Simulation summary

In experiments on BN (cubic, F-43m), the electron affinity is -0.3 eV. PBE0@PBE predicts that an atomically thin sheet of BN (P6̄m2, no. 187) (4-layer slab) (remark: doubtful) has an E_vac − E_CBM of 0.68 eV.
r2SCAN+D3(BJ) predicts that a sheet of In3Ga3Se2Te4 (Cm) (1 layer) has an enthalpy of formation of -0.42 eV per atom.
DFT-LDA gives Mo₃S₈W (Cm, no. 8) (remark: doubtful: it includes the strain energy of another functional's geometry) an enthalpy of formation of -1.08 eV per atom.
DFT-LDA gives a neutral P vacancy in LiFeP (P4/nmm) (24-atom cell, from the pure elements) (remark: doubtful: it includes the strain energy of another functional's geometry) a ΔEf of 4.77 eV.
GGA-PBE gives In_Ge (site 3 of 6) in CGe₆Si (P3m1, no. 156) (1/24 substitution) a density of electronic states g(E) within roughly 0.4 eV on either side of the Fermi level of 0.143 states/eV per atom.
PET-OMat-S (machine-learned potential) gives Cl_S (next to 3 Sc) in a sheet of Ge₂S₅Sc₂ (1/20 substitution) a ΔE_sub of -0.74 eV.
GGA-PBEsol gives a (101̄0) thin film of CNb₂ (~11 Å thick, outermost Nb replaced by W) a density of electronic states g(E) within roughly 0.2 eV on either side of the Fermi level of 0.610 states/eV per atom.
MACE-MPA-0+D3(BJ) (machine-learned potential) predicts that Zr substituting for Ti (site 2 of 3) in Ti4Pt4Ge3Si (Amm2) (1 in 8) has a ΔE_sub of -0.33 eV.